First-principles data

Calculations on ScTi5 (P-62m, no. 189) with PET-OMAD-S (machine-learned potential) yield a lowest q = 0 optical phonon frequency ν_opt (minus sign if imaginary) of 132.2 cm-1.

Calculations on Zr6MoSn (Pm-3, no. 200) with PET-MAD-S 1.6 (machine-learned potential) yield a lowest q = 0 optical phonon frequency ν_opt (minus sign if imaginary) of 92.85 cm-1.

With DFT-HSE06, we obtain for Ca2MgNi2 (Immm, no. 71) a lowest q = 0 optical phonon frequency ν_opt (minus sign if imaginary) of 125.7 cm-1.

Calculations on LaNiAuGa (R3m, no. 160) with DFT-r2SCAN yield a lowest q = 0 optical phonon frequency ν_opt (minus sign if imaginary) of 87.73 cm-1.

Calculations on Heusler Co2MnGa (Fm-3m) with PET-OMat-S (machine-learned potential) yield a lowest q = 0 optical phonon frequency ν_opt (minus sign if imaginary) of 224.8 cm-1.

Calculations on ordered BaS0.2Se0.8 (Immm, no. 71) (+1.6% uniaxial strain parallel to [010]) with DFT-PBEsol yield a lowest q = 0 optical phonon frequency ν_opt (minus sign if imaginary) of 48.34 cm-1, a mean electronic dielectric constant ε_∞ of 5.362 and an orientationally averaged refractive index in the long-wavelength limit of 2.316.

Calculations on Ba2SnPbO6 (C2/m, no. 12) (-1% uniaxial strain parallel to [100]) with MACE-MPA-0 (machine-learned potential) yield a lowest q = 0 optical phonon frequency ν_opt (minus sign if imaginary) of 41.62 cm-1.

With DFT-r2SCAN, we obtain for FePtAl2 (P4/mmm, no. 123) a lowest q = 0 optical phonon frequency ν_opt (minus sign if imaginary) of 138.8 cm-1.

With PET-OMat-S (machine-learned potential), we obtain for CaAgLaGa (F-43m, no. 216) a lowest q = 0 optical phonon frequency ν_opt (minus sign if imaginary) of 74.38 cm-1.

Calculations on C5H3ClN2O2 (P1) (at 2 GPa) with r²SCAN+D3(BJ) yield a lowest q = 0 optical phonon frequency ν_opt (minus sign if imaginary) of 71.79 cm-1.

Calculations on ordered MgBr0.5I1.5 (Pm, no. 6) with r²SCAN+D3(BJ) yield a lowest q = 0 optical phonon frequency ν_opt (minus sign if imaginary) of 66.71 cm-1.

Calculations on ZrNbSn (I4/mmm) (+3% biaxial strain in the (110) plane) with DFT-r2SCAN yield a lowest q = 0 optical phonon frequency ν_opt (minus sign if imaginary) of 81.96 cm-1.

With HISS, we obtain for Cu2SnSiO6 (Pmm2) (+2.25% shear strain between [100] and [010]) (remark: not the ground state) a lowest q = 0 optical phonon frequency ν_opt (minus sign if imaginary) of 27.42 cm-1.

With DFT-PBEsol, we obtain for Ba4Zn (I4/m, no. 87) a lowest q = 0 optical phonon frequency ν_opt (minus sign if imaginary) of 44.90 cm-1.

With DFT-HSE06, we obtain for CuIn (P6_3/mmc, no. 194) (-3% uniaxial strain parallel to [1-100]) (remark: doubtful: the k-mesh, or the interpolation on it, may be too coarse) a lowest q = 0 optical phonon frequency ν_opt (minus sign if imaginary) of 100.9 cm-1.

With DFT-r2SCAN, we obtain for MgP4 (P2_1/c, no. 14) (at p = 5 GPa) a lowest q = 0 optical phonon frequency ν_opt (minus sign if imaginary) of 137.7 cm-1, an orientation-averaged phonon thermal conductivity at 300 K of 11.99 W/m-K and a lattice thermal conductivity (κ_xx + κ_yy + κ_zz)/3 at 300 K with one isotope per element of 12.14 W/m-K.

Calculations on HfIrSb (F-43m) (on the lattice of TiIrSb) with PET-OMAD-S (machine-learned potential) yield a lowest q = 0 optical phonon frequency ν_opt (minus sign if imaginary) of 182.1 cm-1.

With DFT-HSE06, we obtain for Hf3Zn (Pm-3m, no. 221) a lowest q = 0 optical phonon frequency ν_opt (minus sign if imaginary) of 124.3 cm-1.

With DFT-PBEsol, we obtain for RuAu3 (Pm-3m, no. 221) (at the lattice parameters of RuPt3) a lowest q = 0 optical phonon frequency ν_opt (minus sign if imaginary) of 121.1 cm-1, an electron-phonon coupling strength λ of 0.311 and a conduction-electron mean free path at 300 K of 5.423 nm.

Calculations on Al2B2N2SbAs (Cm) (on the lattice of Ga2B2N2SbAs) with DFT-r2SCAN yield a lowest q = 0 optical phonon frequency ν_opt (minus sign if imaginary) of 97.80 cm-1.

Calculations on Ti5V3 (P4/mmm) with DFT-PBEsol yield a lowest q = 0 optical phonon frequency ν_opt (minus sign if imaginary) of 66.96 cm-1.

With DFT-r2SCAN, we obtain for La2AgAuIn2Ga4 (C2, no. 5) a lowest q = 0 optical phonon frequency ν_opt (minus sign if imaginary) of 44.89 cm-1.

With DFT-PBEsol, we obtain for HfTi2SiC4 (P3m1) (+0.8% biaxial strain in the (0001) plane) a lowest q = 0 optical phonon frequency ν_opt (minus sign if imaginary) of 78.85 cm-1.

With SOGGA, we obtain for YTiInGa (F-43m) (remark: not the ground state) a lowest q = 0 optical phonon frequency ν_opt (minus sign if imaginary) of 136.1 cm-1.

With r²SCAN+D3(BJ), we obtain for AgBrCl (P21/m) (+2% uniaxial strain along [010]) a lowest q = 0 optical phonon frequency ν_opt (minus sign if imaginary) of 29.24 cm-1.

With DFT-PBEsol, we obtain for Ge6SiO8 (F-43m, no. 216) a lowest q = 0 optical phonon frequency ν_opt (minus sign if imaginary) of -126.4 cm-1.

Calculations on B33 NiTi (under biaxial strain of -1.5% in the (001) plane, other dimensions fixed) with HSEsol yield a lowest q = 0 optical phonon frequency ν_opt (minus sign if imaginary) of 172.4 cm-1.

Calculations on Mn3ZnC (Pm-3m) with MACE-MPA-0 (machine-learned potential) yield a lowest q = 0 optical phonon frequency ν_opt (minus sign if imaginary) of 141.9 cm-1.

Calculations on ordered LiSr0.5Ca0.5As (P-3m1, no. 164) with PET-MAD-S 1.6 (machine-learned potential) yield a lowest q = 0 optical phonon frequency ν_opt (minus sign if imaginary) of 95.96 cm-1.

With DFT-r2SCAN, we obtain for NbPt3 (Pm-3m, no. 221) ((001) in-plane biaxial strain of -0.5%) a lowest q = 0 optical phonon frequency ν_opt (minus sign if imaginary) of 99.44 cm-1.

With non-SCC DFTB (tight binding), we obtain for wurtzite BN (under +2.25% shear between [1-100] and [11-20]) a lowest q = 0 optical phonon frequency ν_opt (minus sign if imaginary) of 461.3 cm-1.

Calculations on CaZrIr2 (P4/mmm, no. 123) with HSE12 yield a lowest q = 0 optical phonon frequency ν_opt (minus sign if imaginary) of 91.58 cm-1.